tetragonal Fe2Co3Pt5 [No. 123] | PBEsol | transverse speed of sound in a polycrystal: 2.719 km/s | elastic Debye temperature: 382.6 K
orthorhombic LaYCo2 [No. 38] | PBEsol | transverse speed of sound in a polycrystal: 1.680 km/s | elastic Debye temperature: 206.7 K
monoclinic RbLi2AcBiSb [No. 12] | r2SCAN | transverse speed of sound in a polycrystal: 1.880 km/s | elastic Debye temperature: 192.3 K
monoclinic BaLa2SnO6 [No. 14] | PBEsol | transverse speed of sound in a polycrystal: 2.606 km/s | elastic Debye temperature: 344.1 K
monoclinic Ba2SrIn2AsP3 [No. 8] | MACE-MPA-0+D3(BJ) (machine-learned potential) | transverse speed of sound in a polycrystal: 2.126 km/s | elastic Debye temperature: 231.8 K
tetragonal Fe4Co5 [No. 139] | PBEsol | transverse speed of sound in a polycrystal: 3.433 km/s | elastic Debye temperature: 514.6 K
monoclinic TaNbMo2As8 [No. 6] | MACE-MPA-0 (machine-learned potential) | transverse speed of sound in a polycrystal: 3.188 km/s | elastic Debye temperature: 405.7 K
ZrTaW4 [P63mc] | PET-OMat-S (machine-learned potential) | transverse speed of sound in a polycrystal: 2.120 km/s | elastic Debye temperature: 270.3 K
orthorhombic TaNb2MoW12 [No. 69] | PET-OMat-S (machine-learned potential) | transverse speed of sound in a polycrystal: 2.582 km/s | elastic Debye temperature: 338.1 K
monoclinic MgCd2ZnS3Te [No. 6] | PET-MAD-S 1.6 (machine-learned potential) | transverse speed of sound in a polycrystal: 2.004 km/s | elastic Debye temperature: 228.3 K
rhombohedral Co2NiCu2 [No. 166] | PBEsol | transverse speed of sound in a polycrystal: 3.047 km/s | elastic Debye temperature: 459.6 K
Ag3AuAl4O8 [Imm2] | SevenNet-l3i5 (machine-learned potential) | transverse speed of sound in a polycrystal: 2.874 km/s | elastic Debye temperature: 426.1 K